{"formula": "reaction Hf(CH3O)(MeCp)2(NH2)* + H* → Hf(MeCp)2(NH2)* + CH3OH* on Hf/N-terminated HfN(100)", "xc": "rev-vdW-DF2", "remark": "the barrier may be too low, as DFT didn't follow the whole path; the barrier may be far too high, as the path may not begin at the reactant's lowest pose", "length of the breaking Hf-O bond in the transition state [Å]": 2.65, "r(O···H) of the newly forming bond in the transition structure [Å]": 1.13, "abs(ν_imag) at the TS, rigid slab [cm⁻¹]": 378, "Bader charge on the adsorbate in the transition state (net) [e]": -0.47, "ZPVE correction to the forward barrier height [eV]": 0.03}